- Sr₅Mn₅Zn₄Ge₁₀ (space group I4̄): r2SCAN magnetic moment per atom 0.9 μB per atom
- CaIrSn₂ (space group Cmcm): PBE magnetic moment per atom 0.0 μB per atom
- Be₂ScF₇ (space group C2/c): PBE0 magnetic moment per atom 0.0 μB per atom
- Be4OF6 (space group P21): r2SCAN magnetic moment per atom 0.0 μB per atom
- Ba₂ZnH₆ (space group Fm3̄m): r2SCAN magnetic moment per atom 0.0 μB per atom
- RbCN (space group R3m): PBEsol magnetic moment per atom 0.0 μB per atom
- K₂Cu₂ThS₄ (space group C2/m): r²SCAN+rVV10 magnetic moment per atom 0.0 μB per atom
- elpasolite Cs₂NaBiF₆: HSE06 magnetic moment per atom 0.0 μB per atom
- FePSe₃ (space group R3̄): r²SCAN+rVV10 magnetic moment per atom 0.0 μB per atom
- RhVO₄ (rhodium vanadate) (space group P4̄2₁m): r2SCAN magnetic moment per atom 0.0 μB per atom
- MnRhPtZn (space group P4mm): PBEsol magnetic moment per atom 0.0 μB per atom
- Ca₂BN₂(N₃) (space group R3̄m): r²SCAN+rVV10 magnetic moment per atom 0.0 μB per atom
- rock-salt lanthanum monotelluride: r2SCAN magnetic moment per atom 0.0 μB per atom
- VCoRh (space group I4mm): r2SCAN magnetic moment per atom 0.3 μB per atom
- CuCo₂O₃ (space group R3̄m): r²SCAN+U magnetic moment per atom 0.8 μB per atom
- MgIn2O4 (space group Imma): r2SCAN magnetic moment per atom 0.0 μB per atom